NbTiFeO6 (space group P42nm) / r²SCAN+U / per-atom electron population of the occupied Fe(3d) states: 5.6 / band center ε_3d − E_VBM of occupied Fe states: -5.88 eV / per-atom electron population of the occupied Ti(3d) states: 1.8 / band center ε_3d − E_VBM of occupied Ti states: -3.53 eV / per-atom electron population of the occupied Nb(4d) states: 2.4 / band center ε_4d − E_VBM of occupied Nb states: -4.09 eV
Zn2TeSe (space group R3m) / r²SCAN+rVV10 / compression modulus: 58 GPa
Ni4Cu2Si7 (space group C2/m) / r²SCAN / avg. Bader vol. (Ni): 13.1 Å³ / avg. Bader vol. (Cu): 13.3 Å³ / avg. Bader vol. (Si): 12.9 Å³
Ni4Ti3Zr2 (space group P21/c) / r²SCAN / average partial charge on zirconium by Bader partitioning: 1.46 e / average partial charge on titanium by Bader partitioning: 1.22 e / average partial charge on nickel by Bader partitioning: -1.64 e
AuPd5Mg2 (space group I4/mmm) / r²SCAN / average interband contribution to Im(ε) in the 800–2500 nm range: 28
SnRh2Mg (space group Fm-3m) / r²SCAN / formation energy per atom: -0.67 eV atom⁻¹
Bi4SnSr2 (space group P-4m2) / r²SCAN+rVV10 / bandgap calculated with spin–orbit coupling (SOC): 0.00 eV
TaTi2Te6 (space group C2/m) / r²SCAN+rVV10 / elastic tensor component C46: 11.0 GPa